DFT results

With BEEF-vdW, we obtain for the (0001) surface plane of rhombohedral Cu5Al2 (R-3m, no. 166) (14.3-Å-thick slab) (remark: doubtful: it includes the strain energy of another functional's geometry) a γ_surf of 1.33 J/m2.